## MgAl10O16 (space group R3m)
r2SCAN results
enthalpy of formation: -3.28 eV atom⁻¹